{"formula": "BiSbIn2O6", "sg": "R3", "xc": "r2SCAN meta-GGA", "remark": "doubtful", "ΔH_mix relative to BiInO3 (R3c) and SbInO3 (R3c) [meV per atom]": 14.89}